DFT results

Cs₂AgRhF₆ (Fm-3m), (110) surface plane, 6.2 Å film / hybrid DFT (HSE06) / ionization energy 6.28 eV
BaPdZn₂ (Cmcm), (001) surface plane, 11.3 Å film / r²SCAN+SOC (remark: doubtful: it includes the strain energy of another functional's geometry) / surface energy 0.74 J/m2
SrLaAuGe (F-43m) / hybrid DFT (HSE06) / calculated band gap 0.00 eV
CrAsSe (Pca21) / PBEsol+U / largest spin moment on one atom 3.274 μB